| crystal | case | functional | remark | log10 of the equilibrium fractional coverage by the intact molecule, ignoring reactions (250 °C) |
|---|---|---|---|---|
| amorphous HfO2 surface with an OH density of 6.7 nm⁻² | trichloro(cyclopentadienyl)hafnium adsorbed on a full inhibitor layer of butanethiol (bound by BuSH + OH* → C4H9S* + H2O; 3.3 per nm²), 1.19 nm² cell, gas at 10 Pa | transition-state theory on HSE06-D3(BJ)//r2SCAN+rVV10 | not checked against measurements; one patch of a glass that a learned potential made; with estimated vibrations | -0.4 |